First-principles data

Formula & Case & Functional & Remark & Energy of the transition state less that on the clean surface, both relative to the gas [eV] \\
\hline
dissociation of adsorbed HCOOH into adsorbed COOH and H on Ru(0001) with 1.3 preadsorbed ethylbenzene molecules per nm² & 1.59 nm² cell, PhEt: ethylbenzene & r2SCAN+rVV10//rev-vdW-DF2 & the same calculation in rev-vdW-DF2 missed its lab check on clean surfaces' barriers; the clean surface's cell may differ in width & 0.09 \\
the reaction Co(CO)2* → Co(CO)* + CO* on Co/Si-terminated CoSi(100) precovered with 8.5 SiCl per nm² & 1.17 nm² cell & optB88-vdW//rev-vdW-DF2 & the same calculation in rev-vdW-DF2 missed its lab check on clean surfaces' barriers; the layer rearranges into a higher form than its reference, and a lower one may exist; the search may have missed a lower arrangement of the layer; only an estimate, as no saddle converged; the clean surface's value is doubtful & 0.83 \\
H2 dissociation (H2* → 2 H*) on Mo(110) with 12.5 preadsorbed CO per nm² & 1.12 nm² cell & r2SCAN+rVV10//rev-vdW-DF2 & the same calculation in rev-vdW-DF2 missed its lab check on clean surfaces' barriers; it binds differently on the clean surface & 1.03 \\
reaction Rh(acac)(cod)* → Rh(acac)* + cod* on Rh(111) precovered with 3.8 NH per nm² & 1.57 nm² cell, acac: acetylacetonate, cod: 1,5-cyclooctadiene & rev-vdW-DF2 & this method missed its lab check on clean surfaces' barriers; the clean surface's value is doubtful; DFT didn't follow the whole path & 1.33 \\